Computed values

interstitial O at the Σ7 (21-30) twin boundary in WC-type TaN, most favorable segregation site, 1 solute per 0.90 nm² / r2SCAN meta-GGA / distance from the O solute to the nearest Ta atom: 2.17 Å / distance from the O solute to the nearest N atom: 2.73 Å / q_Bader of the O solute: -1.36 e / Voronoi atomic volume of segregated O: 12.7 Å³